{"compound": "the gas-phase reaction AlCl2 → AlCl + Cl", "method": "a collision-limit estimate on CCSD(T)//PBE0-D3(BJ)", "remark": "not checked against measurements", "upper-bound log10 k(p→∞) at 200 °C, with k in s⁻¹": -16.1, "upper-bound log10 k(p→∞) at 300 °C, with k in s⁻¹": -10.6, "upper-bound log10 k(p→∞) at 400 °C, with k in s⁻¹": -6.8}
{"compound": "AlN(10-10), outermost Al atoms each bonded to one NH2, outermost N atoms each bonded to one H", "system": "reaction N-H* + SiH3(NiPr2) → N-SiH3* + HNiPr2 (first ligand exchange), 0.93 nm² surface cell", "method": "ωB97M-V//r2SCAN+rVV10", "remark": "r2SCAN+rVV10 missed its lab check on barriers; a higher saddle may lie on the way", "activation energy from the adsorbed state [eV]": 1.02, "ETS − E(separated reactants) [eV]": 0.41, "reverse activation energy from the adsorbed products [eV]": 1.01, "max(Ej − Ei) over all states i and later states j of the reaction path, including the desorbed state [eV]": 1.02}
{"compound": "RuSi", "space_group": "Pm-3m", "system": "point defect Pt_Ru", "method": "RPBE", "remark": "not checked against measurements", "formation energy above that of the most favorable Pt site, at the Ru-rich extreme where the formation energy of a native defect falls to zero [eV]": 0.00, "formation energy above that of the most favorable Pt site, at the Si-rich extreme where the formation energy of a native defect falls to zero [eV]": 0.00, "formation energy relative to the most stable Pt site, at the midpoint of the chemical potential range [eV]": 0.00}
{"compound": "bare TiN(100)", "system": "tetrakis(dimethylamido)zirconium adsorbed on a full inhibitor layer of bis(dimethylamino)dimethylsilane (bound by SiMe2(NMe2)2 → SiC4H12N* + C2H6N*; 1.1 per nm²), 1.78 nm² cell", "method": "transition-state theory on r2SCAN+rVV10", "remark": "not checked against measurements; with estimated vibrations", "Arrhenius Ea for molecular desorption at 250 °C [eV]": 0.75, "base-10 logarithm of the Arrhenius A factor for non-dissociative desorption in s⁻¹ at 250 °C": 19.0, "log10 of the rate constant for non-dissociative desorption in s⁻¹ at 150 °C": 10.0, "log10 of the rate constant for non-dissociative desorption in s⁻¹ at 250 °C": 11.7, "log10 of the rate constant for non-dissociative desorption in s⁻¹ at 350 °C": 12.9}
{"compound": "gas-phase ligand exchange between HfF4 and TiCl4 to form HfClF3 and TiCl3F", "method": "PW6B95-D3(BJ)//ωB97X-D3(BJ)", "remark": "not checked against measurements", "molar reaction enthalpy ΔrH at T = 298 K [kJ mol⁻¹]": -0.3}
{"compound": "gas-phase dissociation InH3(NCMe) → InH3 + MeCN", "system": "NCMe: acetonitrile", "method": "PBE0-D3(BJ)//ωB97X-D3(BJ)", "remark": "not checked against measurements", "ΔE_diss(0 K) [eV]": 0.53}
{"compound": "reaction NbBr5(g) + 2 SiCl4(g) + 13/2 H2(g) → NbSi2(s) + 5 HBr(g) + 8 HCl(g)", "method": "RPBE//rev-vdW-DF2", "remark": "this method missed its lab check, putting depositions too far uphill", "reaction energy without zero-point or thermal corrections [eV]": 7.33, "reaction free energy at 200 °C with each gas at 1 bar [eV]": 4.60, "reaction free energy at 300 °C with each gas at 1 bar [eV]": 4.04, "reaction free energy at 400 °C with each gas at 1 bar [eV]": 3.50}
{"compound": "free-standing (010) slab of polar orthorhombic (Pca21) ZrO2 with 5 cation layers", "system": "bulk polarization along c, pristine surfaces", "method": "r2SCAN+rVV10", "remark": "not checked against measurements; it may have no barrier to the lower form; only metastable", "layer-resolved ECoN, cation layer 1 from the higher-E_vac surface": 5.0, "layer-resolved ECoN, cation layer 2 from the higher-E_vac surface": 6.0, "layer-resolved ECoN, cation layer 3 from the higher-E_vac surface": 6.2, "layer-resolved ECoN, cation layer 4 from the higher-E_vac surface": 6.3, "layer-resolved ECoN, cation layer 5 from the higher-E_vac surface": 4.9}
{"compound": "the gas-phase reaction Mo(MeCp)(CO)(NO) + cyclo[NHSiH2NHSiH2] → MoH(cyclo[NSiH2NHSiH2])(MeCp)(CO)(NO)", "system": "second reactant: a molecular model of a silazane ring of two Si; surface modeled: silicon nitride", "method": "ωB97X-D3(BJ)", "remark": "a structure keeps a stray imaginary mode", "internuclear distance of the reacting H–N bond in the second reactant [angstrom]": 1.00, "H–N Mayer bond order in the second reactant (reacting bond)": 0.96}
{"compound": "Si0.5Ge0.5(100)-(2×1) with the dangling bond of every dimer atom saturated by one H", "system": "C atom (in C5H9N2, which has no bond to the surface; bonded to H, C and N; one of 2 alike) of reacted 1,3-dimethylimidazol-2-ylidene (turned into C5H9N2 (with H from the slab, with no bond to the surface)), 0.82 nm⁻² coverage", "method": "r2SCAN ΔSCF on r2SCAN+rVV10 geometries", "remark": "one random arrangement of the alloy; other products may be lower", "binding energy Eb of the carbon 1s level with respect to the vacuum level of the surface without adsorbates (calibrated to one measured line) [eV]": 290.30}
{"compound": "Co on Mo(110) in pseudomorphic registry", "method": "rev-vdW-DF2", "remark": "the same calculation in r2SCAN+rVV10 missed its lab check on wetting; a layer relaxed to another structure in this method", "E_buried − E_overlayer per film atom, for the first monolayer under the top substrate layer [eV]": 0.39}
{"compound": "amorphous InGaZnO_x (In/Ga/Zn molar ratio 1/1/2)", "system": "O atom (bonded to 1 Ga and 2 Zn; 3.18 Å from the defect) at interstitial H (charge -1; as a hydroxyl; nearest metals Zn at 2.3 Å, Zn at 2.4 Å, In at 2.5 Å, Ga at 2.6 Å and Ga at 2.8 Å)", "method": "HSE06 on r2SCAN geometries", "remark": "such values missed their lab check; a learned potential made the glass; it may ionize in a larger cell; metals trap two of the electrons, and in HSE06 such forms are almost never as stable as charge +1; the sign means little, as η is near 1", "¹⁷O C_Q [MHz]": 4.11}
{"compound": "Al(hfac)(CH3)2 adsorbed on Al-terminated θ-CuAl2(001)", "system": "hfac: hexafluoroacetylacetonate", "method": "rev-vdW-DF2", "remark": "this method missed its lab check on binding energies", "G_ads (harmonic), 10 Pa, 200 °C [eV]": -0.92, "G_ads (harmonic), 10 Pa, 300 °C [eV]": -0.59, "G_ads (harmonic), 10 Pa, 400 °C [eV]": -0.26}
{"compound": "amorphous InGaZnO4 with a low mass density of 5.24 g cm⁻³", "system": "O atom (bonded to 2 In and 1 Ga; to 2 In and 2 Ga without the defect; 3.96 Å from the defect) at an O vacancy holding two H (charge +2; as one H on metal and a hydroxyl; the missing O was bonded to 1 In, 1 Ga and 1 Zn; nearest metals Ga at 1.6 Å, Zn at 2.0 Å, Zn at 3.0 Å, In at 3.0 Å and In at 3.6 Å)", "method": "HSE06 on r2SCAN geometries", "remark": "such values missed their lab check; a learned potential made the glass", "¹⁷O C_Q [MHz]": -2.67}
{"compound": "monolayer NbOBr2 in the NbOI2 structure", "system": "biaxial strain ε = +2%, relaxation started from a polar configuration", "method": "HSE06 on r2SCAN+rVV10 geometries", "remark": "not checked against measurements", "2D polarisation P∥ parallel to the layer [pC/m]": 179, "mean effective charge of a metal cation over its polar off-centre shift [e]": 8.8}
{"compound": "amorphous InGaZnO_x (In/Ga/Zn molar ratio 2/3/1)", "system": "In atom (neighbours O at 2.06, 2.09, 2.17, 2.21, 2.22 and 2.31 Å; nearest metal Ga at 3.26 Å), quenched, defect-free, sample ID 2", "method": "r2SCAN ΔSCF", "remark": "not checked against measurements; a learned potential made the glass", "XPS chemical shift ΔEb of the In 3d level relative to its mean in the defect-free film [eV]": -0.64}
{"compound": "ZrSi2(010) slab", "space_group": "Cmcm", "system": "outer planes as cut: Si/Si/Zr/Si2 at depths of 0.0/1.6/2.3/4.5 Å, axes: 3.7 × 14.8 × 3.7 Å", "method": "optB88-vdW//rev-vdW-DF2", "remark": "not checked against measurements", "surface energy σ (at mid-range chemical potentials) [J/m^2]": 1.92}
{"compound": "gas-phase fragmentation reaction [W(CF3)Cl5]⁺ → [CF3]⁺ + WCl5", "method": "ωB97M-V//ωB97X-D3(BJ)", "remark": "not checked against measurements", "0 K dissociation energy [eV]": 0.38}
{"compound": "single Ni atom on free-standing graphene with a six-atom vacancy (one ring removed) whose 6 edge atoms are each terminated by one H", "method": "r2SCAN+rVV10", "remark": "not checked against measurements", "trans-sheet penetration energy barrier measured from the as-landed position [eV]": 0.87}
{"compound": "heavily doped InP (F-43m) with 3.7% substitution of In by Cd ([Cd] = 7.3×10²⁰ cm⁻³)", "system": "periodic impurity array (q = 0), undoped r2SCAN+rVV10 latt. params., w/o SOC", "method": "HSE06 on r2SCAN geometries", "remark": "not checked against measurements", "VBM energy of the doped crystal relative to the pristine VBM, after alignment at the host cores [eV]": 0.123, "remaining spectral weight at the top of the valence band [%]": 95, "Cd character at the top of the valence band [%]": 2.8, "CBM shift upon doping, with host-core alignment [eV]": 0.064, "CBM spectral weight [%]": 98, "Cd-projected weight of the conduction-band edge [%]": 0.7}
{"compound": "AlH(CH3)* dissociation into AlH* and CH3* on the Al/Rh-terminated RhAl(110) surface", "method": "rev-vdW-DF2", "remark": "the barrier may be far too high, as the path may not begin at the reactant's lowest pose", "Al–C distance in the transition state, breaking bond [angstrom]": 2.65, "ν_imag of the transition state (magnitude, slab frozen) [1/cm]": 137, "net atomic Bader charges summed over the adsorbate in the transition state [e]": 0.39, "zero-point vibrational energy correction to the forward reaction barrier [eV]": -0.03}
{"compound": "aqueous Si–N bond cleavage in Si(NH2)2F-NH2 (Si3N4 cluster model) by H2O with the assistance of H3PO4", "system": "3 added explicit waters, c(etchant) = 1 mol/L, along the associative path", "method": "ωB97M-V/SMD//B3LYP-D4", "remark": "this method missed its lab check", "G(reactant complex) − G(separated reactants) at 25 °C [kJ mol⁻¹]": 6.0, "first transition-state free energy referenced to the reactants at infinite separation (silicon–oxygen bond formation, 25 °C) [kJ mol⁻¹]": 18.1, "ΔG(INT1, adduct) at 25 °C relative to separated reactants [kJ mol⁻¹]": -2.6, "free energy of intermediate 2 (an adduct) with respect to the isolated reactants at 25 °C [kJ mol⁻¹]": 1.4, "ΔG(TS2, 2 H transfers) vs. separated reactants at 25 °C [kJ mol⁻¹]": 3.7, "G_rel of the 3rd intermediate (adduct, T = 25 °C, zero at isolated reactants) [kJ mol⁻¹]": -68.9}
{"compound": "amorphous WO3 with 4.1 OH per nm² (a model of tungsten's native oxide)", "system": "reaction Ru(tmm)(CO)3 → C7H5O3Ru* + H* (by C-H scission; Ru(tmm)(CO)3 = tricarbonyl(trimethylenemethane)ruthenium), 1.46 nm² cell", "method": "r2SCAN+rVV10", "remark": "one patch of a glass that a learned potential made", "interatomic distance across the newly formed H–O bond in the relaxed product [angstrom]": 0.98, "interatomic distance across the newly formed C–W bond in the relaxed product [angstrom]": 2.13}
{"compound": "dipolar dissociation (DD) channel e⁻ + CHFClBr → F⁻ + [CHClBr]⁺ + e⁻ (gas phase)", "method": "B2GP-PLYP-D3(BJ)//ωB97X-D3(BJ)", "remark": "not checked against measurements", "minimum energy thermochemically required for the reaction at 0 K [eV]": 9.29}